Relaxed structures from a DFT study of the aqueous oxidation of the Si-H bond of SiH2(SiH3)-H (a cluster model of silicon) by H2O2 with HCl; 3 further explicit waters, its parts already together, one-step oxidation

They can include metastable forms and fragments. Learned potentials proposed many of the starting structures.

The reactants' complex (1 Cl, 15 H, 5 O and 2 Si atoms, singlet), relaxed in B3LYP-D4 in a continuum of water:
23
pbc="F F F"
Si -2.67 -2.113 -0.911
Si -1.146 -2.405 0.85
H 0.166 -1.779 0.547
O -0.192 0.345 -1.832
O 1.16 -0.126 -1.747
Cl -1.173 1.504 0.856
O 2.538 1.403 -0.083
O 1.08 3.497 -0.031
O 1.533 0.553 2.102
H -2.049 -2.522 -2.199
H -3.135 -0.709 -1.026
H -3.858 -2.98 -0.678
H -0.919 -3.863 1.047
H -1.671 -1.844 2.121
H -0.402 0.683 -0.916
H 1.071 -1.037 -1.406
H 0.601 0.766 1.848
H 0.254 3.022 0.235
H 2.082 0.815 -0.761
H 0.885 3.888 -0.897
H 2.04 2.307 -0.132
H 2.247 1.011 0.829
H 1.558 -0.415 2.185

The products' complex (1 Cl, 15 H, 5 O and 2 Si atoms, singlet), relaxed in B3LYP-D4 in a continuum of water:
23
pbc="F F F"
Si -2.1 -1.702 -1.757
Si -2.461 0.495 -0.994
H -0.238 1.001 -0.845
O -0.425 1.033 2.298
O -1.078 1.164 -0.339
Cl 1.385 0.44 -2
O 1.896 0.018 2.003
O 3.034 1.66 0.377
O 1.598 -1.79 0.195
H -1.319 -2.473 -0.752
H -1.366 -1.724 -3.048
H -3.412 -2.378 -1.952
H -2.974 1.346 -2.103
H -3.46 0.512 0.104
H -1.052 0.44 2.74
H -0.732 1.092 1.357
H 0.763 -2.281 0.252
H 0.954 0.406 2.182
H 2.384 0.721 1.438
H 2.558 1.388 -0.446
H 2.793 2.59 0.517
H 1.493 -1.189 -0.583
H 1.759 -0.769 1.357

The products' complex (1 Cl, 15 H, 5 O and 2 Si atoms, singlet), relaxed in B3LYP-D4 in a continuum of water:
23
pbc="F F F"
Si -1.746 -1.328 -2.372
Si -0.71 0.779 -2.531
H 0.901 0.325 -0.972
O 0.306 1.075 -1.24
O 0.321 0.496 2.659
Cl 1.959 -1.393 -0.519
O -0.456 2.318 1.054
O 2.797 0.285 1.992
O -0.389 -1.71 1.536
H -2.888 -1.389 -3.325
H -2.271 -1.54 -0.996
H -0.806 -2.431 -2.696
H 0.035 0.889 -3.814
H -1.723 1.863 -2.485
H -0.223 1.913 0.179
H -0.047 -0.376 2.262
H 2.678 -0.283 1.192
H -0.033 1.257 2.055
H -1.419 2.435 1.04
H 1.331 0.446 2.484
H 3.341 -0.24 2.602
H 0.287 -1.721 0.815
H -1.245 -1.67 1.08
